Simulation summary

Within DFT (r2SCAN), AlZn2Sr4Si5 (P-6m2) is found to have an ε_1 at 633 nm of 4.7 and an absorptive part ε_2 of the complex permittivity for 633 nm light of 8.9.
Within DFT (r2SCAN), CsCl-type OsHf (remark: metallic, and in good metals electrons carry most of the heat) is found to have a B/G ratio of 1.81, a speed of sound (longitudinal) of 4.79 km s⁻¹, a transverse elastic wave velocity v_t of 2.70 km s⁻¹, an average speed of sound of 3.00 km s⁻¹, a Debye temperature (Θ_D) of 347 K and a theoretical minimum κ_L of 0.86 W m-1 K-1.
Within DFT (r2SCAN), the 193Ir Mössbauer spectrum of Rh2IrZn5 (I4/mmm) is found to have a δ_IS (Ir, rel. to Ir metal) of -0.95 mm/s.
Within DFT (r2SCAN), GaCu11La (C2/m) is found to have an absolute value of the nuclear quadrupole coupling constant of gallium of 19.5 MHz and a highest Ga NQR frequency of 10.4 MHz.